DFT results

hybrid DFT (HSE06) gives a Ga atom (bonded to 3 N at 1.93 to 1.94 Å; 2.0 Å from the defect's centre; 5.9 Å into the GaN from the interface at the Ga face (0001) of GaN) at an N vacancy (charge +1; 5.9 Å into the GaN from the interface at the N face (000-1) of GaN) in a stack of SiO2/GaN (polar faces) (remark: one small model of the interface) a q_Ga (IAO, ground state) of 0.69 e.
hybrid DFT (HSE06) gives a Ga atom (bonded to 4 O at 1.81 to 1.85 Å; 4.5 Å into the β-Ga2O3 from the interface) in a stack of amorphous SiO2 on the (001) surface of β-Ga2O3 (remark: one small model of the interface) a q_Ga (IAO, ground state) of 1.15 e.
hybrid DFT (HSE06) predicts that a Ga atom (bonded to 3 O at 1.84 to 1.94 Å and 1 N at 1.86 Å; bonded to the added N; 0.2 Å into the amorphous HfO2 from the interface) at an O vacancy with 2 N in place of 2 O beside it (charge +2; 0.8 Å into the amorphous InGaZn4O7 from the interface) in a stack of amorphous InGaZn4O7 with an amorphous HfO2 overlayer (remark: one small model of the interface; includes a wider rearrangement of the stack; atoms move off their sites) has a q_Ga (IAO, ground state) of 0.89 e.
hybrid DFT (HSE06) predicts that a Ga atom (bonded to 5 O at 1.87 to 2.10 Å; 1.1 Å into the amorphous InGaZnO4 from the interface) in a stack of amorphous InGaZnO4 with an amorphous Al2O3 overlayer (remark: one small model of the interface) has a q_Ga (IAO, ground state) of 1.09 e.
hybrid DFT (HSE06) gives a Ga atom (bonded to 4 O at 1.82 to 1.90 Å; 2.9 Å from the defect's centre; 6.9 Å into the amorphous InGaZnO4 from the interface) at an O vacancy (charge +2; 5.2 Å into the amorphous InGaZnO4 from the interface) in a stack of amorphous InGaZnO4 with an amorphous HfO2 overlayer (remark: one small model of the interface; includes a wider rearrangement of the stack; atoms move off their sites) a q_Ga (IAO, ground state) of 1.05 e.
hybrid DFT (HSE06) gives a Ga atom (bonded to 4 N at 1.95 to 1.96 Å; 1.0 Å into the GaN from the interface at the Ga face (0001) of GaN) in a stack of commensurately strained Al0.25Ga0.75N on (0001) GaN (remark: one small model of the interface; the alloy is an ordered stand-in) a q_Ga (IAO, ground state) of 0.85 e.
hybrid DFT (HSE06) gives a Ga atom (bonded to 4 N at 1.95 to 1.97 Å; 1.0 Å into the GaN from the interface at the Ga face (0001) of GaN) in a stack of commensurately strained Al0.5Ga0.5N on (0001) GaN (remark: one small model of the interface; the alloy is an ordered stand-in) a q_Ga (IAO, ground state) of 0.85 e.